crystal  symmetry  theory  remark  highest Γ-point phonon frequency [cm⁻¹]
Cu3AsS2Se2  C2, no. 5  MACE-MPA-0 (machine-learned potential)  without LO-TO splitting  270